DFT results

orthorhombic Hf3Co2RuB3 (Amm2); DFT-LDA; calculated band gap: 0.00 eV
WGeSi, (110) film, about 9 Å thick; DFT-LDA; work function: 4.73 eV
hexagonal ThPd2H2 (P6/mmm); MACE-MPA-0 (machine-learned potential); formation energy: -0.55 eV/atom
(001)-oriented monoclinic Mg4Zn3O7 surface (C2/m), d_slab = 13.4 Å; DFT (PBE); electron affinity: 3.74 eV
TiNiSi2 (Pmn21), (100) surface, 9.5 Å film; DFT (PBE); mean distance to the nearest neighbour: 2.406 Å; distance between the film's outermost nuclei: 7.904 Å; shortest distance between two atoms: 2.313 Å
hexagonal BaTiTe3 (P63/mmc); LAK; density of states within about 0.4 eV of the Fermi level: 0.374 states/eV per atom
tetragonal TiVCN (P4/mmm); r2SCAN meta-GGA; lattice constant a: 2.956 Å; lattice constant c: 4.242 Å
AgBiPCl (R3m), sheet, 3 layers; rev-vdW-DF2; cleavage energy: 1.15 J/m2